Computed values

Compound, Symmetry, Case, Functional, Remark, Result
CaCrO6SrTi, #7, "bands: r2scan, kelvin: 600", "r2SCAN+DMFT on the frontier bands at 600 K, paramagnetic", -, lasting local magnetic moment from dynamical mean-field theory for the frontier bands 2 Bohr magnetons
Ca2InRu, #160, -, "PET-OMat, harmonic, on a structure that the potential relaxed and DFT didn't", -, "minimum optical mode frequency at Γ from a machine-learning force field (MLFF, imaginary modes negative) 7 cm^-1; maximum phonon frequency at Γ from a machine-learned interatomic potential (no NAC) 261 cm^-1; minimum phonon frequency over cell-doubling q-points with a machine-learned interatomic potential (negative values denote imaginary frequencies) -24 cm^-1; wavenumber of the largest imaginary mode from a machine-learned force field (written as negative, 0 if absent) -24 cm^-1; highest phonon frequency from a machine-learned interatomic potential 261 cm^-1"
CoMgN, #131, -, PBEsol, the magnetic order is undecided, net magnetic moment μ 0.0 μ_B/atom
L21 AlCo2Fe, -, -, PBEsol, -, bulk elastic modulus 210 GPa
Fe6GaB2, Immm, -, r²SCAN, -, formation energy per atom -0.1 eV/atom
MnMo2Y, #11, -, r²SCAN, -, crystallographic density Dx 7.01 g/cc; ΔE vs. competing phases 100 meV per atom; cohesive energy 4.59 eV/atom; DOS at EF 0.75 per eV per atom
pyroxmangite (MnSiO3), P-1, -, r2SCAN+U, the magnetic order is undecided, net magnetic moment μ 0.0 μ_B/atom
LaS6SbTi, #11, -, r2SCAN+rVV10, -, crystallographic density Dx 3.86 g/cc; ΔE vs. competing phases 127 meV per atom; cohesive energy 4.58 eV/atom
AsLa4O2, #166, -, r2SCAN+rVV10, -, largest site-resolved magnetic moment 0.12 Bohr magnetons; magnetisation μ0M 0.00 T; absolute spin polarisation at the Fermi level 0.00 %
As2SSe2, #12, -, r2SCAN+rVV10, -, net magnetic moment μ 0.0 μ_B/atom
O8Ru3Ti, #71, -, r²SCAN, -, bulk elastic modulus 255 GPa
NiRh4In3, Im-3m, (100) surface, PBEsol, -, work function 4.2 eV
CoLiNi5O8, #71, -, a test of r2SCAN+U's magnetic order (no splitting calculated), not an altermagnet, mean altermagnetic spin-splitting energy calculated with the HSE06 hybrid functional 0.000 eV
La2O5Sn, #15, -, r2SCAN+rVV10, -, crystallographic density Dx 7.12 g/cc; ΔE vs. competing phases 37 meV per atom; cohesive energy 6.39 eV/atom
BiMgNi2, #147, -, r2SCAN+rVV10, -, crystallographic density Dx 8.29 g/cc; ΔE vs. competing phases 98 meV per atom; cohesive energy 3.60 eV/atom; DOS at EF 0.56 per eV per atom
Li3Mg2Ni2IrO8, Cmm2, -, r2SCAN+U, -, formation energy per atom -1.9 eV/atom